Computed values

[PBEsol ΔSCF on r2SCAN+rVV10 geometries] H/Si(111) (1 ML, one H on each top Si), N atom (in F2N; bonded to 2 F, and to Si of the surface) of reacted NF3 (split into F2N (on Si) and F (on Si)), surface coverage 0.87 nm⁻² (remark: not checked against measurements; other products may be lower; less sure, as electrons probably drifted into a level that the hole pulls down): nitrogen 1s core-electron binding energy shift (ΔCEBE) from N bonded to 3 F in gaseous NF3 = -7.64 eV
[HSE06-D3(BJ)//r2SCAN+rVV10] amorphous SiO2 with 4.1 OH per nm², reaction [C2H2O2]H* + RuO4 → [C2H2O2]ORuO2(OH)* at a full inhibitor layer of acetic acid (bound by AcOH + OH* → C2H3O2* + H2O; 3.4 per nm²), 1.45 nm² cell (remark: not checked against measurements; one patch of a glass that a learned potential made; the slab has a lower form): apparent barrier (transition state vs. separated reactants) = 0.92 eV, E_a from the adsorbed state = 1.50 eV, energy of the adsorbed products relative to the separated reactants = -1.83 eV
[ωB97M-V without VV10//ωB97X-D3(BJ)] gaseous CF3CH2CH3, name: 1,1,1-trifluoropropane: total dipole moment = 2.45 D, rotationally averaged electronic polarisability in the static limit = 6.21 Å^3
[RPBE ΔSCF on r2SCAN+rVV10 geometries] Ru(0001), with a full layer of H in fcc hollows, N atom (in C6H19N2Si, which has no bond to the surface; bonded to 2 C and Si) of reacted SiMe2(NMe2)2 (turned into C6H19N2Si (with H from the slab, with no bond to the surface)), coverage 0.99 per nm² (remark: not checked against measurements; other products may be lower; the hole is probably overscreened in this small cell; a charge-transfer final state, so the main line may lie higher): N 1s core-level shift relative to N bonded to 2 C and Si in gas-phase SiMe2(NMe2)2 after adding the work function of the adsorbate-free surface = 1.54 eV
[r2SCAN+rVV10] glassy Ga2O3, one He atom (remark: not checked against measurements; a learned potential made the glass): solution energy at the most stable site (relative to the free gas, negative if bound, median of 5 cells) = 0.10 eV, incorporation energy with zero-point correction at the most stable site (from the free gas, negative if exothermic, median over 5 cells) = 0.15 eV
[r²SCAN] non-crystalline In–Ga–Zn oxide with [In]:[Ga]:[Zn] = 1:4:1, In atom (bonded to 5 O; to 6 O without the defect; 2.61 Å from the defect) at an O vacancy (charge +2; the missing O was bonded to 2 In and 1 Ga; nearest metals Ga at 2.2 Å, In at 2.5 Å, In at 2.6 Å, Ga at 3.1 Å and In at 3.4 Å) (remark: such values missed their lab check, which had only other elements; a learned potential made the glass): ¹¹⁵In nuclear quadrupole coupling constant (C_Q) = -86 MHz, quadrupole asymmetry parameter η = 0.57
[HSE06] HZO (Pc), point defect W_Hf, alloy with ordered site occupancies, energetically preferred defect structure taken separately for each charge (remark: not checked against measurements): relaxation volume in charge state 0 = -2.6 Å^3
[HSE06] wurtzite GaN (P63mc), Cu on Ga's site, charge +1, spin 3/2, about C3v symmetry, nucleus: N with 1 Cu at 1.96 Å and 3 Ga at 1.97 Å, 1.96 Å from the atom with the most spin: ¹⁴N principal hyperfine coupling constant (smallest in magnitude) = 4.73 MHz, ¹⁴N principal hyperfine coupling constant (middle by magnitude) = 4.73 MHz, principal ¹⁴N hyperfine coupling constant of largest magnitude = 20.9 MHz, core polarisation term of the ¹⁴N isotropic HFCC = -7.27 MHz
[r²SCAN] non-crystalline InGaZnO4, O atom (bonded to 1 In, 1 Ga and 2 Zn; 2.89 Å from the defect) at interstitial H (charge -1; as a hydroxyl; nearest metals Ga at 2.4 Å, Ga at 2.5 Å, Ga at 2.7 Å, In at 2.8 Å and Ga at 2.9 Å) (remark: such values missed their lab check; a learned potential made the glass; it may ionize in a larger cell; metals trap two of the electrons, and in HSE06 such forms are almost never as stable as charge +1): NQCC C_Q for ¹⁷O = -2.82 MHz, quadrupole asymmetry parameter η = 0.62
[transition-state theory on optB88-vdW//r2SCAN+rVV10] bare Co(0001), reaction MoO2Cl2 → MoO2Cl* + Cl*, 0.84 nm² cell, gas at 10 Pa (remark: r2SCAN+rVV10 missed its lab check on sticking probabilities; an upper limit; no saddle was found): log10(net TOF / s⁻¹) at 150 °C, without competing reactions = 4.3, log10(net TOF / s⁻¹) at 250 °C, without competing reactions = 4.2, log10(net TOF / s⁻¹) at 350 °C, without competing reactions = 4.2, log10(net TOF / s⁻¹) at 450 °C, without competing reactions = 4.1
[r2SCAN+rVV10] amorphous Al2O3 with 7.2 OH/nm², reaction [C6H6N]* + Mo(MeCp)(CO)2(NO) → [C6H6N]Mo(MeCp)(CO)(NO)* + CO (Mo(MeCp)(CO)2(NO) = dicarbonyl(methylcyclopentadienyl)(nitrosyl)molybdenum) at a full inhibitor layer of aniline (bound by aniline + OH* → C6H6N* + H2O; 4.5 per nm²), supercell area of 1.11 nm² (remark: not checked against measurements; from a constrained structure, not a true saddle; one patch of a glass that a learned potential made; the slab has a lower form): apparent barrier (transition state vs. separated reactants) = 4.19 eV, E_a from the adsorbed state = 4.78 eV
[RPBE//rev-vdW-DF2] AlHF(a) → AlF(a) + H(a) on the Rh(111) facet (remark: a bond is so stretched that an adsorbate may be little more than its pieces): transition-state energy relative to the adsorbed reactant = 0.03 eV
[RPBE] CaF2-type cobalt disilicide, vanadium incorporated on the Co sublattice (remark: not checked against measurements): lowest principal elastic dipole moment (positive sign: defect expands the lattice) = 0.0 eV, intermediate eigenvalue of the elastic dipole tensor (positive for lattice expansion) = 12.1 eV, elastic dipole tensor, max. principal value (> 0 for expansion) = 12.1 eV
[vdW-DF2] SiH2(NHtBu)2 adsorbed on bare NiSi(010), in the setting Pnma, whose b is the shortest axis, non-dissociative adsorption, θ = 0.44 nm⁻² (remark: not checked against measurements; the thin slab distorts; the surface is metastable, as it has a lower form): adsorption energy (negative if bound) = -0.48 eV
[HSE06 at r2SCAN's lattice] baddeleyite-type hafnium oxide, C_O–Nb_Hf center, charge +3, at a 3-fold site of O, C1 symmetry, local vibrational mode: the only one (remark: its lab check passed, but had no case like this; the structure may be metastable in r2SCAN): harmonic frequency ω = 967 1/cm
[optB88-vdW//r2SCAN+rVV10] amorphous Si3N4 with 4.3×10¹⁴ cm⁻² NH2 and 4.3×10¹⁴ cm⁻² NH, reaction [C6H5S]* + Mo(CO)6 → [C6H5S]Mo(CO)5* + CO at a full inhibitor layer of benzenethiol (bound by PhSH + NH2* → C6H5S* + NH3; 3.4 per nm²), supercell area of 1.16 nm² (remark: not checked against measurements; an unconfirmed saddle; its edge-sharing tetrahedra may be unusually reactive; one patch of a glass that a learned potential made; the slab has a lower form): apparent barrier (transition state vs. separated reactants) = 2.07 eV, E_a from the adsorbed state = 2.65 eV
[B2GP-PLYP-D3(BJ)//ωB97X-D3(BJ)] the gas-phase dissociation SiH(NHtBu)2 → SiH(NHtBu) + NHtBu (remark: not checked against measurements): BDE at 0 K = 2.51 eV
[r2SCAN-D4//PBE0-D3(BJ)] gas-phase reaction SiI(CH3)3 → Si(CH3)3 + I (remark: not checked against measurements): ΔH_rxn at 298 K = 326.7 kJ/mol
[r²SCAN] 3C-silicon carbide, Zn hopping between interstitial positions, path: the lowest for long-range travel, charge +2 (remark: not checked against measurements): diffusion barrier = 1.83 eV, migration volume (positive if pressure raises the barrier) = 1.2 Å^3, ∂E_m/∂ε_biax in the (001) plane, tensile strain positive = -24 meV/%, smallest signed change in migration barrier per unit tensile strain over all orientations, uniaxial stress along [110] = -54 meV/%, upper limit over orientations of the slope of hopping barrier versus tensile strain, uniaxial loading along [110] = 29 meV/%
[B3LYP-D4/C-PCM with 12 explicit outer waters] uncharged aqueous species [WO(C2H2O3)(OH)2(H2O)], octahedral, singlet, ligand bound by 1 alcohol O and 1 carboxyl O; ligand, in any protonation state: glycolate: mean bond length from W to the ligand's alcohol O = 1.946 Å, d_av(W–O_carboxyl) = 2.083 angstrom, average W=O bond length = 1.739 angstrom, mean W–O(hydroxido) bond length = 1.864 angstrom, average W–OH₂ bond length = 2.291 angstrom, number of hydrogen bonds donated to outer-sphere water molecules = 4
[PBE0-D3(BJ)/SMD//B3LYP-D4 with no outer waters and a literature proton hydration energy] aqueous equilibrium C10H18N2O8²⁺ ⇌ C10H17N2O8⁺ + H⁺, ligand, in any protonation state: ethylenediaminetetraacetate (remark: the same calculation in ωB97M-V/SMD missed its lab check; the method's mean absolute error on like measurements is 3.8 log units): pKa (25 °C) = -2.5
[harmonic transition-state theory on rev-vdW-DF2] Mo(CO)(NO)(a) → Mo(NO)(a) + CO(a) on the molybdenum (321) surface (remark: this method missed its lab check on barriers; a lower path, on which other bonds change too, may exist): log₁₀ of the forward rate constant k_f (s⁻¹) at 200 °C = 4.8, log₁₀ of the forward rate constant k_f (s⁻¹) at 300 °C = 6.3, log₁₀ of the forward rate constant k_f (s⁻¹) at 400 °C = 7.3
[ωB97M-V//ωB97X-D3(BJ)] gas-phase dissociative ionization e⁻ + HfCl3(dmp) → HfCl3 + dmp⁺ (rearranged) + 2 e⁻, dmp: 3-dimethylaminopropyl (remark: not checked against measurements): 0 K thermochemical limit for the reaction = 9.15 eV
[r²SCAN] amorphous Ga-Zn oxide (Ga:Zn = 5:1), Ga atom (neighbours O at 1.85, 1.88 and 1.90 Å; nearest metal Ga at 2.97 Å; 1.68 Å from the defect) with the most spin in its sphere at an O vacancy (charge +1; the missing O was bonded to 3 Ga; nearest metals Ga at 1.7 Å, Ga at 1.8 Å, Ga at 2.3 Å, Ga at 3.4 Å and Ga at 3.4 Å) (remark: a learned potential made the glass; this form is never the stable one in HSE06): l = 0 component of the spin population in the atom's PAW augmentation sphere = 0.107 electrons, p component of the local spin magnetization in the PAW sphere = 0.106 electrons, d component of the site-projected spin magnetisation (PAW sphere) = 0.011 electrons
[PBEsol on r2SCAN+rVV10 geometries] shorted thin-film capacitor of wurtzite-structured Al0.67Sc0.33N(0001) with N-terminated HfN(111) as top and bottom electrodes, 8 cation planes in the film, cation-ordered with zigzag chains of the minority species, lattice mismatch taken up by straining the rock-salt HfN, sharp-interface monodomain model (remark: the same calculation in HSE06 missed its lab check; an electrode reconstructed): electron injection barrier at the electrode from which the polarization points away = 1.62 eV, electron barrier height for polarization directed toward the interface = 0.90 eV, hole barrier height for polarization directed away from the interface = 1.01 eV, depth of the valence-band maximum below the electrode Fermi level (P toward the interface) = 1.74 eV
[r2SCAN + spin-orbit coupling] TlPd5Se (P4/mmm), r2SCAN-relaxed structure: specific Sharvin conductance, (001) plane = 0.363 ×10¹⁵ S/m², specific Sharvin conductance, (100) plane = 0.355 ×10¹⁵ S/m², specific Sharvin conductance, (110) plane = 0.397 ×10¹⁵ S/m², specific Sharvin conductance, (101) plane = 0.379 ×10¹⁵ S/m², specific Sharvin conductance, (111) plane = 0.395 ×10¹⁵ S/m²
[RPBE//r2SCAN+rVV10] otherwise H-terminated Si(111), reaction Br* + H* → HBr(g) (recombinative desorption) at two neighbouring top atoms (Ge-Br and Ge-H), surface supercell of 1.15 nm² (remark: r2SCAN+rVV10 missed its lab check on barriers): forward reaction barrier, E_a,fwd = 2.15 eV, reverse activation barrier measured from the adsorbed final state = -0.01 eV, overall activation energy, largest rise from any state to a later one, with desorption included = 2.16 eV
[DLPNO-CCSD(T)/CBS//B3LYP-D4 plus ωB97M-V/SMD solvation] OH⁻ attack on a Si(OSiH3)2F-OSiH3 cluster representing SiO2 with Si–O bond rupture in aqueous medium, associative pathway, 3 additional explicit waters, etchant concentration 1 mol/L (remark: this method missed its lab check): Gibbs free energy barrier at 25 °C (largest rise from the reactants or any preceding minimum) = 53.1 kJ/mol, base-10 logarithm of the per-bond Eyring rate in s⁻¹ at 25 °C and an etchant concentration of 1 mol L⁻¹ = 3.5
[B2GP-PLYP-D3(BJ)//ωB97X-D3(BJ)] gas-phase electron-impact dissociative ionization CHBr2 + e⁻ → H⁺ + CBr2 + 2e⁻ (remark: not checked against measurements): 0 K thermochemical limit for the reaction = 17.32 eV
[r²SCAN] layered hexagonal (held flat) AlN with Sc on 50% of the cation sites, with the dopants filling whole columns along c, stress-free, Al24Sc24N48 cell: cell length a = 3.492 angstrom, lattice parameter c = 4.386 angstrom
[LAK on r2SCAN geometries] SiGe (F-43m) with In on 6.25% of the Si sites (1.5×10²¹ cm⁻³), ordered alloy, periodic array of neutral dopants, at the undoped r2SCAN lattice, no spin-orbit coupling (remark: not checked against measurements): shift of the lowest VBM sublevel (doped − undoped) = -0.897 eV, spectral weight w of the lowest-lying state split from the VB edge = 13 %, ΔE on doping of the 2nd-lowest split VBM level = 0.302 eV, spectral weight carried by the second-lowest component of the split valence band maximum = 84 %
[HSE06] oxygen vacancy in amorphous Ga–Zn–O (Ga:Zn = 1:2), N = 156 atoms, sample 6 (remark: a learned potential made the glass; not checked against measurements; the RPA puts such levels lower in energy; corrected for the glass's own relaxation): (+2/0) charge transition level below the conduction band minimum, between the most stable site of each charge state = 0.39 eV